DFT results

| crystal | symmetry | case | theory | remark | result |
|---|---|---|---|---|---|
| AlMgPt$_2$(100) slab | I4/mmm | thickness t = 4.1 Å | DFT (LDA) | - | computed energy band gap 0.00 eV |
| Ag$_8$In$_2$Mg | C2/m | - | DFT (r2SCAN) | - | computed energy band gap 0.00 eV |
| RhRu$_5$Ta$_6$ | C2/m | - | PET-OMat-S (machine-learned potential) | - | ΔE$_f$ -0.37 eV per atom |
| FeNi$_3$P$_2$ | C2/c | - | DFT (PBEsol) | - | a 6.898 Å; unit-cell edge length b 11.07 Å; length of lattice vector c 4.832 Å |
| AuBaGe$_2$(001) slab | Cmcm | thickness t = 4.5 Å | DFT (PBEsol) | doubtful | density of states within about 0.2 eV of the Fermi energy 0.665 states/eV per atom |
| Nb$_4$Ta$_3$(110) slab | I4/mmm | thickness t = 11.6 Å | hybrid DFT (HSE06) | doubtful | density of states within about 0.2 eV of the Fermi energy 1.133 states/eV per atom |
| AuNi$_2$Sn$_4$(10$\bar{1}$1) slab | R$\bar{3}$m | thickness t = 7.2 Å | hybrid DFT (HSE06) | doubtful: it includes the strain energy of another functional's geometry | surface energy 0.81 J m⁻² |
| Fe$_4$NiPd$_2$Pt$_2$(100) slab | C2/m | thickness t = 5.4 Å | DFT (PBEsol) | - | magnetic moment per atom 1.60 μ_B/atom |
| Ba$_3$Ga$_2$Ge$_2$(010) slab | Immm | thickness t = 10.0 Å | DFT (r2SCAN) | - | E$_{vac}$ − E$_F$ 2.87 eV |
| cesium hexafluorobromate(V) | R$\bar{3}$m | (11$\bar{2}$0) face, thickness t = 5.8 Å | r²SCAN-L | doubtful: it includes the strain energy of another functional's geometry | surface energy 0.11 J m⁻² |
| ordered Sc$_{0.6}$Ga$_{0.2}$Al$_{0.2}$N(010) slab | Imm2 | thickness t = 4.4 Å | SevenNet-l3i5 (machine-learned potential) | - | surface energy 0.87 J m⁻² |
| ordered Ba$_{1.5}$Sr$_{1.5}$LaIn$_4$ | I4/mmm | - | hybrid DFT (HSE06) | - | ΔE$_f$ -0.49 eV per atom |
| As$_4$Fe(001) slab | C2/m | thickness t = 18.6 Å | rev-vdW-DF2 | - | E$_{vac}$ − E$_F$ 4.95 eV |
| ordered CoGe$_{0.2}$Si$_{0.8}$(110) slab | P4/m | thickness t = 18.1 Å | BEEF-vdW | - | E$_{vac}$ − E$_F$ 4.80 eV |
| CuFeNiPd$_8$ | Cm | - | EAM (force field) | - | isotropic shear modulus μ (Hill approximation) 51.66 GPa; aggregate Young's modulus Y (VRH) 141.8 GPa; maximum zone-centre phonon frequency ω$_{max}$ of the modelled cell 215.4 cm⁻¹; ΔH$_{mix}$ relative to FePd$_8$Cu$_2$ (C2/m) and FePd$_8$Ni$_2$ (C2/m) 0.592 meV per atom; ν$_H$ 0.373; polycrystalline P-wave velocity 4.783 km s⁻¹ |
| tungsten triselenide | Cmcm | - | GFN1-xTB (tight binding) | - | atomic volume 22.6 Å³ per atom |
| ordered AuAl$_{0.5}$Ga$_{0.5}$S$_2$ | I222 | - | HSE06+D3 | - | computed energy band gap 2.13 eV |
| ZrTiMn4 | - | (10-10) film, about 12 Å thick, with Fe for the outermost Mn | DFT (PBEsol) | doubtful | E$_{vac}$ − E$_F$ 3.79 eV |
| ordered Mg$_{0.625}$Zn$_{0.375}$O | R$\bar{3}$m | $\mathrm{Cd_{Zn}}$ center (site 1 of 2), 16.7% Cd doping | hybrid DFT (HSE06) | - | computed widest gap in the density of states around E$_F$ 3.042 eV; computed ε(lowest unoccupied) − ε(highest occupied) 3.042 eV |
| ordered Cs$_{0.5}$Rb$_{0.5}$ZnP(11$\bar{2}$0) slab | P$\bar{3}$m1 | thickness t = 10.2 Å | PET-OMAD-S (machine-learned potential) | - | surface energy 0.43 J m⁻² |
| Cs$_2$MnSe$_2$ | Ibam | $\mathrm{Sb_{Se}}$ center, 1 of 12 replaced | hybrid DFT (HSE06) | not the ground state | computed widest gap in the density of states around E$_F$ 1.277 eV; computed ε(lowest unoccupied) − ε(highest occupied) 0.840 eV; total spin moment m$_s$ of the cell 29 μB; largest atomic spin magnetic moment 4.474 μB |
| Br$_2$Cl$_2$CuInTl | Cmcm | - | hybrid DFT (HSE06) | doubtful: it includes the strain energy of another functional's geometry | ΔE$_f$ -0.69 eV per atom |
| ClLaO$_2$Pb | P2$_1$/m | $\mathrm{Zr_{La}}$ center, 1 of 6 replaced | r²SCAN+rVV10 | - | computed widest gap in the density of states around E$_F$ 3.330 eV; computed ε(lowest unoccupied) − ε(highest occupied) 0.000 eV |
| AlRu$_3$Sc$_2$ | Cmmm | - | MS-B86bl | doubtful: it includes the strain energy of another functional's geometry | ΔE$_f$ -0.52 eV per atom |